Computed values

2H-molybdenum ditelluride ((0001) in-plane biaxial strain of -2%) was studied in r²SCAN+rVV10, where its cell length a equals 3.475 Å, its lattice parameter c equals 14.36 Å, its density equals 7.765 g/cm^3, its average nearest-neighbor distance equals 2.711 Å, its min. Mo–1NN distance equals 2.711 Å and its longest Mo bond length in the first coordination shell equals 2.711 Å. When unstrained MoTe2 (2H, P63/mmc) is measured, a = 3.519, c = 13.964 Å (slightly Te-deficient, MoTe2-x with x 0.01 to 0.1). When unstrained MoTe2 (hexagonal, P63/mmc) is measured, the density is 7.7 g/cm³ (298 K).

Within GGA-PBEsol, Hf₄PtAg in P4/mmm is found to have a bulk modulus K of 142 GPa.

Ca2AgInSe4 in I-42m was studied in HSE06, where its calculated lowest direct band-gap energy E_dir equals 2.381 eV.

Within HSE06, In6P4AsSb in P3m1 is found to have a ΔEf of -0.28 eV per atom.

gamma′-trinickel aluminide in Pm-3m ((110) in-plane biaxial strain of +1.2%) was studied in GGA-PBEsol, where its atomic volume equals 11.1 Å^3/atom.

TaGe2 in P6222 was studied in GGA-PBEsol (remark: without LO-TO splitting), where its highest Γ-point phonon frequency equals 252 cm^-1.

CsNa₂SbSeS₃ in Cm was studied in LDA, where its calculated energy band gap equals 1.94 eV.

Within r²SCAN+rVV10, Hf2PtSi2 in Immm is found to have a density of states N(E) averaged over approximately EF ± 0.2 eV of 0.450 states/eV per atom.